Calculated properties

Compound & Symmetry & Case & Method & Remark & Result \\
\hline
Sn4Ge9Si3 & P1 & In on the Ge site (In_{Ge}) (site 7 of 9), on 1 of 18 sublattice sites & N12 & doubtful & substitution energy E_sub 0.74 eV \\
Mn2AlSi & P4/mmm & (110) surface, 4.1 Å film & HISS & - & net magnetization 1.88 μB/atom \\
MgCd4Zn3S8 & P3m1 & - & DD-r2SCANH & - & calculated widest band gap in the vicinity of the Fermi level 2.784 eV; calculated electronic gap between occupied and empty levels 2.784 eV \\
strontium dithionate (SrS2O6) & - & Cl on the S site (Cl_{S}) in a sheet, 7.14% Cl-doped & HSE06 & - & separation of the outermost nuclei along the surface normal 3.643 angstrom; mean dopant-site bond length (CN = 3) 1.473 angstrom; per-atom area change ΔA/A_0 -1.284 % \\
Au6Cu2Ga & C2/m & neutral Au-on-Ga antisite (Au_{Ga}), 36 atoms/cell & r2SCAN+SOC & - & density of states N(E) averaged over approximately E_F ± 0.4 eV 0.281 states/eV per atom \\
Mg7PTe8 & P1 & middle dopant–dopant configuration & PBEsol & doubtful: a label or description may not fit the structure that was computed & E_int of the pair (< 0 for attraction) -0.937 eV \\
V7Rh & Im-3m & Ir on the Rh site (Ir_{Rh}), on 1 of 4 sublattice sites & MACE-MPA-0 (machine-learned potential) & - & substitution energy E_sub -0.75 eV \\
La2RuNi3 & R-3m & - & HSE06 & - & density of states N(E) averaged over approximately E_F ± 0.4 eV 0.525 states/eV per atom \\
V2Se3 & P21/m & Sb on the Se site (Sb_{Se}) (3-fold site), on 1 of 18 sublattice sites & LDA & doubtful: it includes the strain energy of another functional's geometry & substitution energy E_sub 1.75 eV \\
BaMnWO6 & P312 & - & SevenNet-l3i5 (machine-learned potential) & - & volume 15.2 Å^3/atom \\
SnZnS2 & - & Cu on the Zn site (Cu_{Zn}) in a sheet, on 1 of 8 sublattice sites & HSE12 & doubtful & ionization potential (IP) 6.43 eV \\
Ti3MoNi2 & P4/mmm & neutral Ti-on-Ni antisite (Ti_{Ni}), 24 atoms/cell & LDA & - & density of states N(E) averaged over approximately E_F ± 0.4 eV 1.143 states/eV per atom \\
ScHfIr2 & P4/mmm & - & PBEsol & without LO-TO splitting & maximum zone-center phonon frequency (no LO-TO splitting) 274 cm⁻¹ \\
Ba6SSe5 & C2/m & I on the Se site (I_{Se}) (site 2 of 3), on 1 of 15 sublattice sites & HSE06 & - & calculated widest band gap in the vicinity of the Fermi level 2.801 eV; calculated electronic gap between occupied and empty levels 0.000 eV \\
AlNbCN & P3m1 & - & optPBE-vdW & - & density of states N(E) averaged over approximately E_F ± 0.4 eV 0.170 states/eV per atom \\
LaNi2GeSb & P4/nmm & - & r²SCAN & - & a-axis lattice constant 4.319 angstrom; lattice constant c 9.952 angstrom; crystallographic density D_x 8.063 g/cm^3; average nearest-neighbor distance ⟨d_NN⟩ 2.623 angstrom; min. internuclear distance 2.411 angstrom \\
Ca3AuIn3Ge2 & P31m & - & MS1 & - & density of states N(E) averaged over approximately E_F ± 0.4 eV 0.212 states/eV per atom \\
HgGaTeI & P3m1 & - & LDA & - & calculated E_gap 0.69 eV \\
Ni4Cu3 & I4/mmm & (100) slab, 4.9 Å thick & r²SCAN & - & work function φ 4.33 eV \\
Y5Ge6 & Cmmm & - & MACE-MPA-0 (machine-learned potential) & - & E_form -0.80 eV per atom \\
TiRuRhAl & F-43m & (110) surface, 4.3 Å film & r²SCAN & - & work function φ 4.65 eV \\
SnPb2Mg2Se2Te3 & Imm2 & - & r²SCAN & - & electron effective mass m* 0.28 m₀ \\
La2ScIr4Ga3 & C222 & Pd on the Ir site (Pd_{Ir}) (site 3 of 3), on 1 of 12 sublattice sites & r2SCAN+SOC & - & density of states N(E) averaged over approximately E_F ± 0.4 eV 0.532 states/eV per atom \\
Cu3InSe4 & I-42m & (100) slab, 5.6 Å thick & SevenNet-0 (machine-learned potential) & - & E_surf 0.59 J/m2 \\